Calculated properties

Q: What does DD-PBE0 on HSE06 geometries give for the (Ti_Al–Si_Al) defect complex in w-AlN (charge -1, spin 3/2, about C1 symmetry, nucleus: Al with 4 N at 1.80 to 1.90 Å, 3.19 Å from the atom with the most spin)?
A: The ²⁷Al nuclear quadrupole coupling constant (NQCC) is -5.82 MHz and the ∫(ρ↑ − ρ↓) dV over the atom's Voronoi cell is 0.017 electrons.